Simulation summary

crystal	space group	theory	result
Pd<sub>5</sub>Bi<sub>4</sub>	I4/m	r2SCAN meta-GGA	states at the Fermi level 0.51 per eV per atom
Ni12Pt3Al	P4/mmm	r2SCAN meta-GGA	mean Bader basin volume (Ni) 11.0 Å³; mean Bader basin volume (Pt) 16.6 Å³; mean Bader basin volume (Al) 5.2 Å³
SnTc(PO4)2	C2/m	r2SCAN meta-GGA	energy above hull 56 meV/atom; cohesive energy 5.27 eV/atom; density 4.32 g/cm³; formation energy with spin-orbit coupling -2.013 eV/atom
Sr<sub>2</sub>PtAg	P4/mmm	r2SCAN meta-GGA	mean Bader charge (Sr) 1.32 e; mean Bader charge (Pt) -1.61 e; mean Bader charge (Ag) -1.04 e